First-principles data

bare amorphous HfO2, reaction Hf(hfac)4* + 4 H* (on O) → Hf vacancy holding 4 H + Hf(hfac)4(g) at a top Hf atom (originally bonded to 5 O), 1.19 nm² cell; r2SCAN+rVV10 (remark: not checked against measurements; a state may be metastable; crowded by its periodic images; one patch of a glass that a learned potential made); E_des(etch product): 2.79 eV
amorphous InGaZnO4, Ga atom (neighbours O at 1.81, 1.82, 1.86 and 1.90 Å; nearest metal Zn at 3.09 Å; 2.46 Å from the defect) at interstitial H (charge +1; as a hydroxyl; nearest metals Ga at 2.5 Å, Ga at 2.6 Å, In at 2.6 Å, Ga at 2.9 Å and Zn at 3.1 Å); r²SCAN (remark: such values missed their lab check; a learned potential made the glass); ⁷¹Ga quadrupole coupling constant (C_Q): -18.0 MHz; EFG asymmetry parameter η: 0.31
gas-phase reaction ZrCl3(OtBu) → ZrCl3 + OtBu; a collision-limit estimate on ωB97M-V//PBE0-D3(BJ) (remark: not checked against measurements); log10 k_∞ (s⁻¹), upper bound, 200 °C: -35.8; log10 k_∞ (s⁻¹), upper bound, 300 °C: -26.2; log10 k_∞ (s⁻¹), upper bound, 400 °C: -19.5
activated complex of the gas-phase reaction in which SiH4 silylates CrO2Cl2 to yield CrO2(SiH3)Cl and HCl, singlet-state reaction; ωB97X-D3(BJ); Cr-Cl distance (breaking bond): 2.34 Å; Mayer bond order of the breaking Cr–Cl bond: 0.69; H-Si distance (breaking bond): 1.89 Å; Mayer bond order of the breaking H–Si bond: 0.19; length of the developing chromium–silicon bond: 2.65 Å; Mayer bond index for the forming Cr-Si bond: 0.59
Q³ α-cristobalite SiO2(101) surface (4.9 SiOH nm⁻²), band of the O-H stretch of hydrogen-bonded OH bonded to Si (the lower in wavenumber of 2 such; one mode per cell) at the reacting site after the step O-H* + HfCp(NMe2)3 → O-Hf(C5H5)(NMe2)2* + HNMe2, 1.6 nm² per periodic cell; PBEsol (remark: the product may have lower forms); mean length of the bonds involved in the stretch: 1.117 Å
the gas-phase dissociation AlH2(SiH3) → AlH(SiH3) + H; CCSD(T)//ωB97X-D3(BJ) (remark: not checked against measurements); BDE at 0 K: 3.51 eV
zinc-blende BAs, O_{As}, each chemical potential set to the energy per atom of the pure element; HSE06 (remark: not checked against measurements); ΔH_f (E_F = E_VBM + E_g/2): 1.32 eV; lowest-formation-energy charge state at midgap: 0.00 e; defect formation energy ΔH_D,q (q = +1, E_F = E_V): 0.88 eV; defect formation energy ΔH_D,q (q = 0, E_F = E_V): 1.32 eV; defect formation energy ΔH_D,q (q = -1, E_F = E_V): 2.46 eV
gaseous CHI3, name: triiodomethane; B2GP-PLYP-D3(BJ)//ωB97X-D3(BJ) (remark: not checked against measurements); adiabatic IP (cation undergoes rearrangement): 8.98 eV; vertical first electron affinity: 0.94 eV; adiabatic electron affinity EA_ad: 1.50 eV; anion VDE: 2.38 eV